Within r2SCAN, the Y-Mg-Cu compound YMg9Cu3 (C2/m) is found to have a calculated energy band gap of 0.00 eV.
Within HSE06, LiGdS2 (R-3m) is found to have a calculated energy band gap of 2.83 eV.
Hg1 I1 Mn1 O6 (C2) was studied in HSE06, where its calculated energy band gap equals 1.27 eV.
C24H40N2O12 (P-1) was studied in HSE06, where its calculated energy band gap equals 3.23 eV.
Fe3TiO6 (P1) was studied in HSE06, where its calculated energy band gap equals 1.41 eV.
Within HSE06, Co2SiO4 (Imma) is found to have a calculated energy band gap of 3.84 eV.
Rb3PbCr2Cl9 (rubidium lead chromium chloride) (C2) was studied in r2SCAN+U+rVV10, where its calculated energy band gap equals 0.96 eV.
K3YOs2O9 (potassium yttrium osmium oxide) (P-3m1) was studied in HSE06, where its calculated energy band gap equals 0.00 eV.
Within HSE06, Tl2PbIn2Cl6 (C2/m) is found to have a calculated energy band gap of 2.65 eV.
NpNTe (P4/nmm) was studied in HSE06, where its calculated energy band gap equals 0.00 eV.
Na2ZnSiTe4 (I-42m) was studied in HSE06, where its calculated energy band gap equals 1.13 eV.
CsKMnI4 (cesium potassium manganese iodide) (P2_1/m) was studied in HSE06, where its calculated energy band gap equals 4.47 eV.
Within HSE06, In2 Se2 Te2 Zn1 (C2) is found to have a calculated energy band gap of 1.49 eV.
Ca1 La1 Mn1 O6 Ti1 (Pc) was studied in HSE06, where its calculated energy band gap equals 1.82 eV.
Within r2SCAN+rVV10, C2H30MgO18S2 (R-3) is found to have a calculated energy band gap of 5.93 eV.
Within HSE06, Bi6 O18 Te1 Ti3 (P1) is found to have a calculated energy band gap of 3.75 eV.
C18H28Br2O2 (P-1) was studied in HSE06, where its calculated energy band gap equals 4.29 eV.
Within HSE06, B5 F3 Ga6 O15 (P6_3/m) is found to have a calculated energy band gap of 6.62 eV.
Sr3Pa2PuAs6 (strontium protactinium plutonium arsenide) (C2/m) was studied in HSE06, where its calculated energy band gap equals 0.00 eV.
YBiSe3 (yttrium bismuth selenide) (R3m) was studied in HSE06, where its calculated energy band gap equals 1.57 eV.
ScPtP (scandium platinum phosphide) (Pnma) was studied in HSE06, where its calculated energy band gap equals 0.00 eV.
Rb2Cu2CrS4 (rubidium copper chromium sulfide) (P4_2/mcm) was studied in r2SCAN, where its calculated energy band gap equals 0.26 eV.
Within HSE06, FrLiCdSe2 (francium lithium cadmium selenide) (I-4m2) is found to have a calculated energy band gap of 2.46 eV.
O1 Se2 Sn1 Y1 (P4/nmm) was studied in HSE06, where its calculated energy band gap equals 0.00 eV.